Simulation summary

[RPBE on r2SCAN geometries] Pd_i in amorphous Ni55W45, atom relaxed after insertion at the largest voids, unweighted mean over sites (remark: not checked against measurements; a learned potential made the glass): solution energy relative to bulk Pd = 0.10 eV
[DFT-r2SCAN] Mo [Im-3m], pair of nitrogen interstitials, 108-site supercell, pair separation 2.49 Å, 1 common host neighbor, each N coordinated by 4 Mo (remark: not checked against measurements; the interaction reaches far, so further shells and periodic images may matter): binding energy E_b (positive values indicate an attractive interaction) = -0.513 eV
[DFT-r2SCAN] ZrO2 [P21/c], monoclinic baddeleyite phase, a < b < c, β = 99°, sheared on the (011) plane in the [100] direction, other stresses relaxed to zero: separation of the zirconium–oxygen neighbours most extended by the load when sheared to 0% strain = 2.259 Å, separation of the zirconium–oxygen neighbours most extended by the load when sheared to 1.4% strain = 2.276 Å, separation of the zirconium–oxygen neighbours most extended by the load when sheared to 3.5% strain = 2.300 Å, separation of the zirconium–oxygen neighbours most extended by the load when sheared to 7% strain = 2.348 Å, separation of the zirconium–oxygen neighbours most extended by the load when sheared to 10.5% strain = 2.405 Å, separation of the zirconium–oxygen neighbours most extended by the load when sheared to 12.2% strain = 2.444 Å
[LC-ωPBE-D3(BJ)/SMD//B3LYP-D4] the aqueous cleavage of the Hf-O bond of Hf(OH)F2-OHf(OH)3 (a cluster model of HfO2) by HCl, 3 further explicit waters, etchant at 1 mol/L, its parts already together, a path on which the metal first binds the new group (remark: this method missed its lab check; the change with temperature is unreliable; the metal has fewer neighbors than in many solids, so may react far more easily than its film; the metal may hold too few waters; ωB97M-V's barriers on metals are below measured ones; forms with a further bridge, which can be much lower, were left out): log10 of the reaction rate per bond in 1/s from the Eyring equation at 80 °C with the preassociated etchant complex at 1 M = 2.7
[DFT-r2SCAN] La-Nb co-doped Pbcn HfO2 (6.25 cat.% La, 6.25 cat.% Nb), Hf28La2Nb2O64 SQS supercell, one configuration, matched to the polar phase's (001) plane at 0% biaxial strain, own lowest-energy orientation (remark: not checked against measurements): ΔE relative to the polar Pca2_1 film = 29.1 meV per formula unit
[r2SCAN+rVV10] α-cristobalite SiO2(101) at a single-silanol coverage of 4.9 groups/nm², etch step (*NH)SiF3 + HCl(g) → *NH2 + SiClF3(g) (HCl breaking the last Si-N back bond), simulation box with 1.63 nm² in-plane area (remark: this method missed its lab check on barriers; a higher saddle may lie on the way; the reference surface relaxed to a lower form; the saddle covers only a later part of the step): ΔE‡ relative to the adsorbed reactants = 0.24 eV, transition-state energy relative to the separated reactants = -0.21 eV, overall activation energy (maximum energy rise from any state to any later state, desorption included) = 0.45 eV
[r2SCAN+rVV10] ZnS (wurtzite), Cd content 41.7% of cation sites, stress-free, Zn28Cd20S48 SQS supercell, one configuration (remark: not checked against measurements): ε_⊥^S (static, E ⊥ c) = 8.53, ε_∥(0) for E ∥ c at fixed strain = 9.03, basal-plane high-frequency permittivity ε_∞,11, 3 ∥ c = 5.45, ε_∞,∥ = 5.56
[HSE06 on r2SCAN geometries] a-In–Ga–Zn–O with cation ratio In:Ga:Zn = 1:4:1, O atom (neighbours Ga at 1.86 Å (which has 3 O), Ga at 1.89 Å (4 O), Ga at 1.93 Å (4 O); 3.22 Å from the defect) at an O vacancy with one H 3.0 Å away (charge 0; as a hydroxyl; the missing O was bonded to 1 In and 2 Ga; the metals nearest to the vacant site are Ga at 1.4 Å, In at 1.7 Å, Ga at 1.7 Å, Ga at 3.3 Å and Ga at 3.4 Å) (remark: a learned potential made the glass; it may ionize in a larger cell): s-channel spin population in the atom's projector augmented-wave sphere = 0.013 electrons, on-site p spin magnetisation within the PAW radius = 0.032 electrons
[PBEsol ΔSCF on HSE06 geometries] Si4O5N2/Si(001) stack, O atom (bonded to 3 Si at 1.77 to 1.93 Å; 2.6 Å from the defect's centre; 0.6 Å into the Si from the interface) at interstitial H (charge +1; 0.1 Å into the Si from the interface) in a stack (remark: atoms' shifts narrowly missed their lab check; one small model of the interface; includes a wider rearrangement of the stack; atoms move off their sites; includes this model's interface dipole): O 1s binding energy shift relative to the average inside the defect-free amorphous Si4O5N2 = 0.81 eV, initial-state O 1s CLS vs. the mean line of the defect-free a-Si4O5N2 interior = 2.37 eV, O 1s binding energy shift arising from final-state effects, relative to the average line inside the amorphous Si4O5N2 in the absence of the defect = -1.56 eV
[DFT-HSE06] monoclinic HfO2 [P21/c], W on Hf's site next to a vacancy of Hf, charge -1, spin 1/2, about C1 symmetry, nucleus: W with 7 O at 1.75 to 2.30 Å, part of the defect, 3.67 Å from the atom with the most spin (remark: transition-metal guests' couplings missed their lab check; this charge is never the stable one; the PAW potential made test molecules' isotropic parts too large; the isotropic part lacks core polarization; in a test radical the isotropic part was over 25% off the all-electron value): ¹⁸³W A-tensor principal component with the smallest absolute value = -0.36 MHz, tungsten-183 principal hyperfine parameter (middle by magnitude) = -0.43 MHz, A(¹⁸³W) principal value (largest in magnitude) = -0.64 MHz
[DFT-HSE06] wurtzite AlN, V_{Al}–Ga_{Al} complex, charge -2, spin 1/2, about Cs symmetry, nucleus: N with 2 Al at 1.86 Å and 1 Ga at 1.92 Å, with the most spin: spin-up minus spin-down p occupation in the atom's PAW sphere = 0.520 electrons
[HSE06 on r2SCAN+rVV10 geometries] 2H-MoS2 (P63/mmc) with Ge on 2.08% of the S sites (7.7×10²⁰ cm⁻³), bulk layered crystal, periodic array of neutral dopants, at the undoped r2SCAN+rVV10 lattice, no spin-orbit coupling (remark: not checked against measurements; the valence band edge is ill-defined): valence band edge shift due to doping (lowest split component) = -0.187 eV, SW of the lowest VBM sublevel = 58 %, doping-induced shift of the second-lowest VBM-derived level = 0.560 eV, spectral weight in the next-to-lowest level arising from valence band edge splitting = 39 %